{"formula": "Ba2Ag2Te3", "sg": "No. 166", "xc": "r2SCAN+rVV10", "conduction-band density of states effective mass [m_e]": 1.25, "electron effective mass in the lightest direction [m_e]": 0.46, "electron effective mass in the heaviest direction [m_e]": 0.80, "energy of the next band above the CBM at the same k-point, relative to the CBM [eV]": 0.74, "hole DOS mass [m_e]": 0.98, "hole effective mass in the lightest direction [m_e]": 0.48}
{"formula": "TlLuSe2", "sg": "No. 166", "xc": "r2SCAN+rVV10", "conduction-band density of states effective mass [m_e]": 2.27, "electron effective mass in the lightest direction [m_e]": 0.57, "electron effective mass in the heaviest direction [m_e]": 1.05, "energy of the next band above the CBM at the same k-point, relative to the CBM [eV]": 0.32, "hole DOS mass [m_e]": 0.31, "hole effective mass in the lightest direction [m_e]": 0.15}
{"formula": "RbCrSnSe4", "sg": "Pm", "xc": "r2SCAN+rVV10", "conduction-band density of states effective mass [m_e]": 0.84, "electron effective mass in the lightest direction [m_e]": 0.33, "electron effective mass in the heaviest direction [m_e]": 4.45, "energy of the next band above the CBM at the same k-point, relative to the CBM [eV]": 1.34, "hole DOS mass [m_e]": 3.74, "hole effective mass in the lightest direction [m_e]": 0.46}
{"formula": "Bi4I3Br", "sg": "No. 8", "xc": "r2SCAN+rVV10", "conduction-band density of states effective mass [m_e]": 0.37, "electron effective mass in the lightest direction [m_e]": 0.12, "electron effective mass in the heaviest direction [m_e]": 1.97, "energy of the next band above the CBM at the same k-point, relative to the CBM [eV]": 0.73, "hole DOS mass [m_e]": 1.45, "hole effective mass in the lightest direction [m_e]": 0.52}
{"formula": "LaCd2SbO6", "sg": "No. 86", "xc": "r²SCAN", "conduction-band density of states effective mass [m_e]": 0.28, "electron effective mass in the lightest direction [m_e]": 0.28, "electron effective mass in the heaviest direction [m_e]": 0.31, "energy of the next band above the CBM at the same k-point, relative to the CBM [eV]": 2.68, "hole DOS mass [m_e]": 2.60, "hole effective mass in the lightest direction [m_e]": 2.56}
{"formula": "orthorhombic InS", "xc": "r²SCAN", "conduction-band density of states effective mass [m_e]": 0.48, "r2SCAN electron effective mass mn* (minimum over directions) [m_e]": 0.16, "electron effective mass in the heaviest direction [m_e]": 0.44, "energy of the next band above the CBM at the same k-point, relative to the CBM [eV]": 1.02, "hole DOS mass [m_e]": 0.67, "hole effective mass in the lightest direction [m_e]": 0.29, "experiment": "electron mass = 0.4 m_e (orthorhombic)"}
{"formula": "Sr2YPaO6", "sg": "No. 225", "xc": "r²SCAN", "conduction-band density of states effective mass [m_e]": 33.83, "energy of the next band above the CBM at the same k-point, relative to the CBM [eV]": 0.01, "hole DOS mass [m_e]": 13.09, "hole effective mass in the lightest direction [m_e]": 1.01, "largest principal effective mass of holes [m_e]": 1.01, "separation ΔE between the top valence band and the next lower band at the hole band edge [eV]": 0.11}
{"formula": "MgZn(OH)4", "sg": "No. 10", "xc": "r2SCAN+rVV10", "conduction-band density of states effective mass [m_e]": 0.40, "electron effective mass in the lightest direction [m_e]": 0.38, "electron effective mass in the heaviest direction [m_e]": 0.48, "energy of the next band above the CBM at the same k-point, relative to the CBM [eV]": 4.07, "hole DOS mass [m_e]": 3.03, "hole effective mass in the lightest direction [m_e]": 0.69}
{"formula": "TlAlSe2", "sg": "No. 140", "xc": "r2SCAN+rVV10", "conduction-band density of states effective mass [m_e]": 0.31, "electron effective mass in the lightest direction [m_e]": 0.18, "electron effective mass in the heaviest direction [m_e]": 0.42, "energy of the next band above the CBM at the same k-point, relative to the CBM [eV]": 3.08, "hole DOS mass [m_e]": 1.28, "hole effective mass in the lightest direction [m_e]": 0.40}
{"formula": "NiSe6I2", "sg": "No. 2", "xc": "r2SCAN+rVV10", "conduction-band density of states effective mass [m_e]": 1.64, "electron effective mass in the lightest direction [m_e]": 0.32, "electron effective mass in the heaviest direction [m_e]": 8.57, "energy of the next band above the CBM at the same k-point, relative to the CBM [eV]": 1.54, "hole DOS mass [m_e]": 2.95, "hole effective mass in the lightest direction [m_e]": 0.81}
{"formula": "TlSe-type TlInS2", "xc": "r2SCAN+rVV10", "conduction-band density of states effective mass [m_e]": 0.42, "electron effective mass in the lightest direction [m_e]": 0.27, "electron effective mass in the heaviest direction [m_e]": 0.56, "energy of the next band above the CBM at the same k-point, relative to the CBM [eV]": 2.10, "hole DOS mass [m_e]": 0.69, "hole effective mass in the lightest direction [m_e]": 0.43}
{"formula": "MgSc2Te4", "sg": "No. 227", "xc": "r2SCAN+rVV10", "conduction-band density of states effective mass [m_e]": 0.42, "electron effective mass in the lightest direction [m_e]": 0.45, "electron effective mass in the heaviest direction [m_e]": 0.45, "energy of the next band above the CBM at the same k-point, relative to the CBM [eV]": 0.37, "hole DOS mass [m_e]": 1.28, "hole effective mass in the lightest direction [m_e]": 0.57}